Calculated properties

Calculations on O interstitial in low-density amorphous InGaZnO4 (4.75 g/cm³) (peroxide site, bond lengths at q = 0: O–In 2.17 and 2.25 Å on one end, O–Zn 2.09 Å and O–In 2.16 Å on the other) with r²SCAN (remark: a learned potential made the glass; not checked against measurements, and a related check on crystals missed; a single hole may be bound too weakly; one site in one model; includes a lasting rearrangement of the glass) yield an E_c − ε(0/-1) of 0.71 eV, an E_c − ε(-1/-2) of 1.06 eV, an ε(0/-1) − E_v of 0.90 eV and an ε(-1/-2) − E_v of 0.55 eV.